## titanium carbide in Fm3̄m, No. 225, interstitial oxygen, O kicks out one C and occupies its site, H₂O and H₂ partial pressures of 1 bar each, neglecting compound formation
PBEsol on rescaled r²SCAN geometries results
remark: not checked against measurements
log10 of the oxygen solubility (atoms per host atom) at 100 °C: -17.2
log10 of the oxygen solubility (atoms per host atom) at 400 °C: -10.1
log10 of the oxygen solubility (atoms per host atom) at 800 °C: -6.7

## cobalt disilicide in Fm3̄m, No. 225, interstitial oxygen, p(O₂) = 1 bar, compound formation neglected
r²SCAN+rVV10 on rescaled r²SCAN geometries results
remark: not checked against measurements; beyond the dilute limit, so only a formal value
log10 of the oxygen solubility (atoms per host atom) at 100 °C: 11.5
log10 of the oxygen solubility (atoms per host atom) at 400 °C: 4.8
log10 of the oxygen solubility (atoms per host atom) at 800 °C: 1.9